Computed values

near-interface oxygen vacancy in the a-Al₂O₃/ZnO(11-20) stack, interface 2, depth 2.3 Å into a-Al₂O₃, 3 aluminum neighbors | r2SCAN meta-GGA (remark: one site in one model; one charge is only metastable; not converged with the cell's size; the same calculation in HSE06 missed its lab check) | energy of the +1/0 transition level relative to the valence-band edge of ZnO 1.83 eV